DFT results

HfZrTiPtAu$_{2}$Al$_{3}$ (#6) / LAK / density of states N(E) averaged over approximately E$_{F}$ ± 0.4 eV: 0.387 states/eV per atom
YScAuAg (F-43m), (110) surface, 7.4 Å film / HISS / E$_{vac}$ − E$_{F}$: 3.4 eV
(100) MnPdNiGa surface (#119), 7.6 Å film / HISS / density of states N(E) averaged over approximately E$_{F}$ ± 0.2 eV: 0.316 states/eV per atom / spin polarization near E$_{F}$: -23.38 % / maximum local spin moment: 4.610 μ_B
Al2BAs3 (Imm2), neutral B interstitial, 30-atom cell, from the pure elements / DFT (PBEsol) / formation energy E$_{f}$: 2.2 eV
Mn5Fe2Ni3 (Cmmm), (110) surface, 9.3 Å film / r2SCAN meta-GGA (remark: doubtful: this method may have relaxed the cell to another structure than the given one) / magnetic moment per atom: 2.7 Bohr magnetons per atom
(100) Y$_{2}$Co$_{2}$Zn surface (#71), 6.1 Å film / HISS / E$_{vac}$ − E$_{F}$: 3.4 eV
Sr$_{4}$N$_{2}$HBr (#166) / HSE06 hybrid DFT / computed widest gap in the density of states around E$_{F}$: 2.934 eV / computed E$_{gap}$ (HOMO-LUMO): 2.934 eV
(110) Ni$_{3}$InAl$_{2}$ surface (#123), 6.2 Å film / DFT-LDA (remark: doubtful) / density of states N(E) averaged over approximately E$_{F}$ ± 0.2 eV: 0.564 states/eV per atom
skippenite (Bi$_{2}$Se$_{2}$Te), Br at the Se position (Br$_{\mathrm{Se}}$), 1 in 14 / r2SCAN+D3(BJ) / a-axis lattice constant: 4.272 Å / c-axis lattice parameter: 29.77 Å / average distance from the impurity site to the 3 nearest atoms: 3.081 Å / volumetric strain based on volume per atom: 1.111 %
WMo$_{3}$S$_{6}$Te$_{2}$ (#6), neutral missing Mo atom (V$_{\mathrm{Mo}}$) (site 3 of 3), 24-atom cell / DFT-LDA / computed widest gap in the density of states around E$_{F}$: 0.405 eV / computed E$_{gap}$ (HOMO-LUMO): 0.405 eV
TaNbCo$_{4}$Ga$_{2}$ (#123) / DFT (PBEsol) / magnetic moment per atom: 0.5 Bohr magnetons per atom
Ta$_{3}$W$_{3}$C$_{2}$N$_{4}$ (#156), neutral missing N atom (V$_{\mathrm{N}}$) (site 1 of 4), 48-atom cell, from the pure elements / DFT (PBEsol) / formation energy E$_{f}$: 4.0 eV
(100) Hf$_{2}$Ni surface (#140), 9.5 Å film / r2SCAN meta-GGA / E$_{vac}$ − E$_{F}$: 3.2 eV
RbZn$_{2}$BO$_{3}$Cl$_{2}$ (#155), Ge at the B position (Ge$_{\mathrm{B}}$), 1 in 4 / r2SCAN meta-GGA / total spin magnetic moment of the cell: 1 μ_B / maximum local spin moment: 0.123 μ_B
monoclinic Y2STeSe (Cm, monoclinic) / HSE06+D3(BJ) (remark: doubtful: it includes the strain energy of another functional's geometry) / energy of mixing ΔE$_{mix}$ (reference states: Y$_{2}$SSe$_{2}$ and Y$_{2}$STe$_{2}$, both in space group R3m): 16.63 meV atom⁻¹
CaCu2In (Pmma), (001) surface, 7.2 Å film / MGGAC / E$_{vac}$ − E$_{F}$: 3.9 eV
(10$\bar{1}$0) CoNiAs surface (#189), 5.2 Å film / AM05 / computed E$_{gap}$: 0.0 eV
FeCu$_{2}$Ga$_{3}$ (#123) / DFT (PBEsol) / a-axis lattice constant: 2.941 Å / c-axis lattice parameter: 8.712 Å / density: 8.639 g/cm3 / average nearest-neighbour interatomic distance: 2.520 Å / average distance d$_{avg}$ from Fe to the 8 nearest atoms: 2.468 Å
C15 NbCr2 (Fd-3m), Pd substituting for Cr, 1 in 16 / r2SCAN+rVV10 / energy of substitution: 0.2 eV
Au2CuSn3 (P6322), (11-20) surface, 3.7 Å film / HSE06 hybrid DFT / computed E$_{gap}$: 0.0 eV
(100) Ni$_{3}$Fe surface (#129), 7.3 Å film / r2SCAN+rVV10 / magnetic moment per atom: 1.3 Bohr magnetons per atom
(010) MgLa$_{2}$Pt$_{2}$Al$_{3}$ surface (#8), 4.3 Å film / HSE06 hybrid DFT (remark: doubtful: it includes the strain energy of another functional's geometry) / surface energy per unit area: 1.3 J/m^2
Mn$_{12}$Ge$_{2}$SnSi (#202) / SevenNet-0 (machine-learned potential) / compression modulus: 176 GPa
CaCu2GaGe (Imm2) / DFT (PBEsol) / lowest zone-center optical phonon frequency (negative if imaginary): 73.60 cm^-1
Mg$_{4}$HfSnO$_{8}$ (#216), Bi at the Sn position (Bi$_{\mathrm{Sn}}$), 1 in 4 / r2SCAN meta-GGA / total spin magnetic moment of the cell: 1 μ_B / maximum local spin moment: 0.188 μ_B
Al$_{3}$BN$_{2}$P$_{2}$ (#115), neutral missing N atom (V$_{\mathrm{N}}$), 64-atom cell, from the pure elements / r2SCAN+D3(BJ) / formation energy E$_{f}$: 5.6 eV
(11$\bar{2}$0) PbMn$_{2}$O$_{6}$ surface (#162), 9.8 Å film / DFT (PBEsol) (remark: not the ground state) / density of states N(E) averaged over approximately E$_{F}$ ± 0.2 eV: 0.238 states/eV per atom / spin polarization near E$_{F}$: 40.36 % / maximum local spin moment: 2.271 μ_B
IrPd$_{3}$Ge$_{2}$Si$_{2}$ (#6) / HSE06 hybrid DFT / E$_{f}$: -0.6 eV/atom
Pd$_{2}$CuSn (#123), In at the Sn position (In$_{\mathrm{Sn}}$), 1 in 8 / PET-OMAD-S (machine-learned potential) / energy of substitution: -0.1 eV
NiV$_{2}$Se$_{4}$ (#12) / r2SCAN+rVV10 / computed E$_{gap}$: 0.0 eV
Co$_{5}$Ga$_{3}$Sn$_{2}$ (#11), neutral Sn self-interstitial (Sn$_{\mathrm{i}}$), 40-atom cell, from the pure elements / BEEF-vdW (remark: doubtful: it includes the strain energy of another functional's geometry) / formation energy E$_{f}$: 2.3 eV
Y$_{4}$ScAg$_{5}$ (#123) / PET-OMAD-S (machine-learned potential) / E$_{f}$: -0.3 eV/atom